Calculated properties

With binary-encounter-Bethe (BEB) theory on Hartree-Fock orbitals with an ωB97M-V threshold, we obtain for gaseous GeF(OH)2 (name: fluorodihydroxogermanium) (remark: this method missed its lab check) a maximum total electron ionization cross section σ_max of 6.95 Å².
With HSE, we obtain for C on O's site next to Y on Hf's site in monoclinic HfO2 (P21/c) (charge +2, spin 1/2, on the O site with 3 Hf at a mean 2.08 Å, about C1 symmetry, nucleus: C with 2 O at 1.37 to 1.41 Å, 2 Hf at 2.30 to 2.52 Å and 1 Y at 2.66 Å, part of the defect and with the most spin) an A_iso(¹³C) of 82.9 MHz, a dipolar part of the ¹³C hyperfine interaction, (A∥ − A_iso)/2 of 59.3 MHz, a net unpaired spin inside the atomic Voronoi polyhedron of 0.542 electrons, an atomic s spin population ρs (PAW sphere) of 0.021 electrons and an integrated p spin density inside the atomic PAW sphere of 0.293 electrons.
Calculations on atomic oxygen adlayer on the θ-CuAl₂(101) surface with Al/Cu termination (surface cell area 1.41 nm²) with r²SCAN+rVV10//rev-vdW-DF2 (remark: not checked against measurements; lies above a mixture of thinner and denser layers in rev-vdW-DF2) yield an average formation energy per adsorbed species at 2.1 per square nanometre, relative to O₂ in the gas phase of -4.29 eV and an average formation energy per adsorbed species at 4.3 per square nanometre, relative to O₂ in the gas phase of -4.23 eV.
With HSE, we obtain for a complex of a sulfur-for-nitrogen substitution and a gallium vacancy (S_N–V_Ga) in wurtzite gallium(III) nitride (charge +1, spin 3/2, about C3v symmetry, nucleus: Ga with 3 N at 1.92 to 1.93 Å and 1 S at 2.29 Å, 3.32 Å from the atom with the most spin, mean of 3 alike) (remark: the ground state is unsure) a ⁶⁹Ga nuclear quadrupole coupling eQV_zz/h of 31.6 MHz, an asymmetry of the EFG tensor of 0.19, a net unpaired spin inside the atomic Voronoi polyhedron of 0.007 electrons, an integrated p spin density inside the atomic PAW sphere of 0.004 electrons and a d-orbital spin population in the atom's PAW sphere of 0.001 electrons.
Calculations on the etch step *Ta + *OH + HF(g) + H2O(g) → *Ta-F + H2O(g) + H2O(g) (HF turning OH into H2O, with H2O as the proton's relay) on a-Ta₂O₅ (4.7 OH/nm²) (at a site with one Ta that starts bonded to O at 1.88, O at 1.89, O at 1.90, O at 1.91 and O at 2.05 Å, 1.27 nm² cell) with r²SCAN+rVV10 (remark: one patch of a glass that a learned potential made; the surface is metastable, as it has a lower form) yield a final-state length of the newly formed Ta–F bond of 1.86 angstrom.
With r²SCAN+rVV10, we obtain for one triplet O2 molecule in Zr₂Al₂O₇ in the amorphous state (bottleneck geometry for a single cell: centre to nearest atom of the empty glass 1.18 Å, shortest guest–glass separation O···Al 1.89 Å) (remark: a learned potential made the glass; bonds of the glass change; the search can miss sites where the gas takes an electron or reacts; for the intact gas, which may also react with the glass; the gas is partly an ion, which semilocal DFT favours; some of the gas's spin passes to the glass; a lower path may be missing) a hop length of 0.8 angstrom, a Δr_max of the glass atoms (initial to final state of the jump) of 2.2 angstrom, a barrier height of that single hop above the higher of its two minima, at coarser numerical settings of 1.07 eV and a diffusion barrier of that individual hop from its more stable site, with coarser settings of 2.13 eV.
Calculations on an In atom (with a share of the trapped electrons; neighbours O at 2.14, 2.29, 2.37 and 2.49 Å; H at 2.03 Å; nearest metal Ga at 2.77 Å; 1.65 Å from the defect) at an O vacancy holding one H (charge -1; as H on metal; the missing O was bonded to 1 In and 2 Ga; nearest metals In at 1.7 Å, Ga at 1.9 Å, Ga at 2.4 Å, In at 3.2 Å and Ga at 3.4 Å) in indium gallium oxide (amorphous, 2 In per 1 Ga) with r²SCAN (remark: not checked against measurements; a learned potential made the glass; it may ionize in a larger cell; metals trap two of the electrons, and in HSE06 such forms are almost never as stable as charge +1; without the cell's charged background, about 0.2 eV higher per unit of positive charge; with the core hole its sign may differ) yield an initial-state In 1s binding energy relative to the average for indium in the defect-free film of 0.36 eV and an initial-state In 1s core-level binding energy shift relative to the same atom in the defect-free structure of -0.02 eV.
Calculations on a complex of a cadmium-for-indium substitution and a phosphorus vacancy (Cd_In–V_P) in cubic indium(III) phosphide (F-43m) (ground-state structure at each charge state q) with HSE yield a thermodynamic transition level ε(+2/0) relative to the valence band maximum at a hydrostatic volumetric strain of -1.5% of 0.385 eV, a thermodynamic transition level ε(+2/0) relative to the valence band maximum at a hydrostatic volumetric strain of +1.5% of 0.603 eV, a defect level (+2/0) above Ev with -2% biaxial strain in the (001) plane, in the energetically preferred orientation of 0.247 eV, a defect level (+2/0) above Ev with +2% biaxial strain in the (001) plane, in the energetically preferred orientation of 0.485 eV, a defect level E(+2/0) − Ev in the most stable orientation, uniaxially stressed along [110] to -1% strain of 0.390 eV and a defect level E(+2/0) − Ev in the most stable orientation, uniaxially stressed along [110] to +1% strain of 0.496 eV.
With CCSD(T)//ωB97X-D3(BJ), we obtain for the gas-phase dissociative electron attachment e⁻ + GeEt2Cl2 → GeEtCl2⁻ + C2H5 (remark: not checked against measurements) an Eth (thermochemical, 0 K) of 0.44 eV.
With r²SCAN, we obtain for Au at the bcc-Mo Σ17 (530)[001] symmetric tilt grain boundary (Mo substitutional site, 3.0 Å off the boundary plane, 1 solute/0.87 nm²) (remark: this method missed its lab check) a segregation energy relative to a substitutional site in bulk Mo (negative = favorable segregation) of -0.89 eV.
Calculations on BaF2 (Fm-3m) (fluorite-type structure, in tension along [100], other stresses relaxed) with r²SCAN yield an ε_trans along [010] at ε_axial = +1% of -0.3 %, an ε_trans along [010] at ε_axial = +2.5% of -0.8 %, an ε_trans along [010] at ε_axial = +5% of -1.6 %, an ε_trans along [010] at ε_axial = +7.5% of -2.3 %, an ε_trans along [010] at ε_axial = +10% of -3.0 % and an ε_trans along [010] at ε_axial = +12.5% of -3.6 %.
Calculations on a Zn atom (bonded to 3 O and 1 H; to 3 O without the defect; 1.70 Å from the defect) at an O vacancy with one H 2.2 Å away (charge -1; as H on metal; the missing O was bonded to 4 Zn; the metals nearest to the vacant site are Zn at 1.6 Å, Zn at 1.6 Å, Zn at 1.9 Å, Zn at 2.3 Å and Zn at 3.4 Å) in amorphous In-Zn oxide (In:Zn = 1:5) with LAK on r²SCAN geometries (remark: such values missed their lab check; a learned potential made the glass; it may ionize in a larger cell; metals trap two of the electrons, and in HSE06 such forms are almost never as stable as charge +1) yield a ⁶⁷Zn NQCC (C_Q) of 34.2 MHz.
With GGA-PBEsol, we obtain for the band of the O-H stretch of weakly hydrogen-bonded OH bonded to Si (the higher in wavenumber of 2 such; one mode per cell) at the reacting site before the step Hf-O-H* + AlMe3 → Hf-O-AlMe2* + CH4 (earlier: HfCl4 binds at O-H and loses Cl as HCl, then H2O replaces the grafted group's Cl with OH, releasing HCl (three times)) on α-cristobalite SiO₂(101) slab bearing 4.9 single silanols (≡Si-OH) per square nanometer of surface (cell area 1.6 nm²) (remark: not checked against measurements; rough, from few k-points) an IR intensity per cell summed over both in-plane directions of 340 km/mol.
With r²SCAN ΔSCF on r²SCAN+rVV10 geometries, we obtain for a C atom (in C4H10O2Sb; bonded to 3 H and C; one of 2 alike) of the adsorbed product of the step Si-H* + Sb(OEt)3 → Si-Sb(OEt)2* + EtOH on Si(100)-(2×1), with one H on each dimer atom (coverage 0.85 per nm²) (remark: not checked against measurements; the product may have lower forms; less sure, as electrons probably drifted into a level that the hole pulls down) a core-level C 1s binding-energy shift (relative to C bonded to 3 H and C in gaseous Sb(OEt)3) of -1.01 eV and a final-state (screening) part of the C 1s shift (relative to C bonded to 3 H and C in gaseous Sb(OEt)3) of -1.20 eV.
With rev-vdW-DF2, we obtain for the surface reaction SiH₃N(CH₃)₂(ad) → N(CH₃)₂(ad) + SiH₃(ad) on Si-terminated TaSi₂(10-12) after deposition of 11.8 Si atoms/nm² (surface cell area 1.53 nm²) (remark: this method missed its lab check on clean surfaces' barriers) an Ea from the adsorbed reactant of 0.52 eV, a reverse activation barrier from the separately adsorbed products of 1.14 eV and a saddle-point energy with respect to the gaseous reactant of -0.55 eV.
Calculations on a complex of an aluminum-for-germanium substitution and a silicon-for-germanium substitution (Al_Ge–Si_Ge) in quartz-type germanium oxide (charge +1, spin 1, about C1 symmetry, nucleus: Ge with 4 O at 1.71 to 1.86 Å, 1.86 Å from the atom with the most spin) with HSE yield a germanium-73 quadrupole coupling constant (QCC) of -57.9 MHz, an asymmetry of the EFG tensor of 0.18, a net unpaired spin inside the atomic Voronoi polyhedron of -0.011 electrons, an atomic s spin population ρs (PAW sphere) of -0.004 electrons and an integrated p spin density inside the atomic PAW sphere of -0.012 electrons.
With PBE0-D4//rev-vdW-DF2, we obtain for the sublimation 1/2 Al2(C8H18As)2(Et)4(s) → AlAsC12H28(g) (C8H18As has SMILES CC(C)(C)[As-]C(C)(C)C) (hypothetical molecular crystal, P2/c, primitive cell containing 2 f.u., structure prototype: the In analog) (remark: the same calculation in rev-vdW-DF2 missed its lab check on differences between like compounds) an electronic sublimation energy (no vibrational corrections) of 175.7 kJ mol⁻¹ and an enthalpy of sublimation at 298 K, estimated as the static sublimation energy minus 2RT of 170.7 kJ mol⁻¹.
Calculations on C₆H₆(ads) on Ir(100) with RPBE//rev-vdW-DF2 (remark: the same calculation in rev-vdW-DF2 missed its lab check on binding energies) yield a ΔG_ads (harmonic approximation, 200 °C, 10 Pa) of -0.14 eV, a ΔG_ads (harmonic approximation, 300 °C, 10 Pa) of 0.13 eV and a ΔG_ads (harmonic approximation, 400 °C, 10 Pa) of 0.39 eV.
Calculations on an F atom (in ClF, which has no bond to the surface; bonded to Cl) of reacted ClF3 (split into ClF2 (on Ti) and F (on Ti)) on NH-terminated TiN(111) (1 ML of NH on the sites of the next N layer) (at a coverage of 1.08/nm²) with PBEsol ΔSCF on r²SCAN+rVV10 geometries (remark: its lab check passed, but had no case like this; an idealized termination; other products may be lower; a charge-transfer final state, so the main line may lie higher) yield a F 1s core-level binding energy relative to EF (calibrated against one experimental peak) of 683.93 eV.
Calculations on a complex of an arsenic-for-silicon substitution and a fluorine-for-carbon substitution (As_Si–F_C) in 4H-silicon carbide (polytype: 4H, defect charge: +1, total spin: 1/2, Si site: hexagonal, C site: quasi-cubic, approx. defect point group: C1) with r²SCAN on HSE06 geometries yield a N↑ − N↓ summed over all As atoms of 0.06 electrons, a N↑ − N↓ summed over all C atoms of 0.23 electrons, a N↑ − N↓ summed over all F atoms of 0.07 electrons and a N↑ − N↓ summed over all Si atoms of 0.63 electrons.
With r²SCAN, we obtain for an O atom (bonded to 3 In and 1 Ga; 3.23 Å from the defect) at an O vacancy with one H 2.3 Å away (charge -1; as H on metal; the missing O was bonded to 3 In and 1 Ga; the metals nearest to the vacant site are In at 1.9 Å, In at 1.9 Å, Ga at 2.1 Å, In at 2.6 Å and Ga at 3.6 Å) in InGaZnO₄ in the amorphous state (remark: not checked against measurements; a learned potential made the glass; it may ionize in a larger cell; metals trap two of the electrons, and in HSE06 such forms are almost never as stable as charge +1; without the cell's charged background, about 0.2 eV higher per unit of positive charge; with the core hole its sign may differ) an initial-state O 1s binding energy relative to the average for oxygen in the defect-free film of -0.35 eV and an initial-state O 1s core-level binding energy shift relative to the same atom in the defect-free structure of -0.17 eV.
Calculations on a complex of a strontium-for-hafnium substitution and an yttrium-for-hafnium substitution (Sr_Hf–Y_Hf) in ordered Hf₀.₅Zr₀.₅O₂ (Pc) (polar orthorhombic phase, Hf and Zr in alternate (001) planes, charge 0, spin 1/2, about C1 symmetry, nucleus: Zr with 7 O at 2.06 to 2.23 Å, 2.13 Å from the atom with the most spin) with DD-PBE0 on HSE06 geometries (remark: a lower, rearranged state exists; the isotropic part is numerically unsure by about 3 MHz; the isotropic part lacks core polarization) yield an a_iso(⁹¹Zr) of 11.4 MHz.
With binary-encounter-Bethe (BEB) theory on G0W0 levels//ωB97X-D3(BJ), we obtain for gaseous GeMe(OMe)2 (name: dimethoxo(methyl)germanium) (remark: this method missed its lab check) a maximum total electron ionization cross section σ_max of 16.4 Å².
Calculations on CH₃CH* dissociating to CH₃* + CH* on Mo/Si-terminated tetragonal MoSi₂ (110) with rev-vdW-DF2 (remark: this method missed its lab check) yield an Ea from the adsorbed reactant of 0.89 eV.